First-principles data

[DD-PBE0 on HSE06 geometries] monoclinic HfO₂ (P2₁/c), Ta substituting for Hf complexed with S substituting for O, charge 0, spin 1/2, on the O site with 3 Hf at a mean 2.08 Å, about C1 symmetry, nucleus: Hf with 7 O at 2.04 to 2.23 Å, 3.49 Å from the atom with the most spin: net unpaired spin inside the atomic Voronoi polyhedron = 0.006 electrons